DFT results

r²SCAN run on monoclinic Ge5Si2C3 (space group Cm) finished: computed band gap = 0.0 eV